| compound | symmetry | case | method | remark | result |
|---|---|---|---|---|---|
| Nb3CrC4 | Pm-3m | +2% biaxial strain in the (001) plane, other dimensions held | PET-OMat-S (machine-learned potential) | without LO-TO splitting | maximum zone-center phonon frequency (no LO-TO splitting) 549 cm^-1 |
| Rh₂CuAl₂ | P3m1, #156 | - | MS-PBEl | - | formation energy -0.5 eV per atom |
| Na2HgSiSSe3 | Cm | - | WC | - | direction-averaged hole mass mh (harmonic mean) 0.915 mₑ |
| CrIrSe | Cmcm, #63 | - | HSE06+D3(BJ) | without LO-TO splitting | maximum zone-center phonon frequency (no LO-TO splitting) 381 cm^-1 |
| Au₂CdSnSeTe₃ | Cm, #8 | - | PBEsol | - | average of the 4 shortest interatomic distances from the Cd site 2.794 Å |
| Ba₂ZrSnO₆ | Fm3̄m, #225 | - | PET-MAD-S 1.6+D3(BJ) (machine-learned potential) | - | softest optical mode frequency at q = 0 (negative if unstable) 91.23 cm^-1; isotropic average of the lattice thermal conductivity tensor at 300 K 9.349 W/m·K; average κL at 300 K (isotopically pure) 9.466 W/m·K |
| Mg4BiSbAs2O12 | Amm2 | - | r²SCAN | - | ρ_calc 4.917 g cm⁻³; mean nearest-neighbor separation 1.857 Å; lattice parameter along the a axis 5.364 Å; lattice parameter b 7.881 Å; c 12.30 Å; average distance between Bi and its 4 nearest neighbours 2.227 Å |
| MgZn₂SeTe₂ | P3m1, #156 | - | PBEsol | - | C13 30.39 GPa; C33 90.75 GPa; C44 15.78 GPa; Poisson's ratio νH in the Hill approximation 0.323; polycrystalline longitudinal elastic wave velocity vl 3.872 km/s; speed of sound (shear waves, polycrystal) 1.982 km/s |
| titanium orthosilicate (TiSiO₄) | Cmmm, #65 | - | PBEsol | - | computed band gap Eg 1.1 eV |
| magnesium boron nitride (Mg₃BN₃) | P4/mmm, #123 | +2% strain along [001], no Poisson relaxation | r²SCAN | - | softest optical mode frequency at q = 0 (negative if unstable) 153.6 cm^-1 |
| RbIn₂TlSe₄ | P6̄m2, #187 | +1% equibiaxial strain in (101̄0) | DSH+SOC | - | computed band gap Eg 1.4 eV |
| NaAg₂GaCl₆ | R3, #146 | at the lattice parameters of NaAg₂InCl₆ | PBEsol | - | computed min. direct gap 1.683 eV |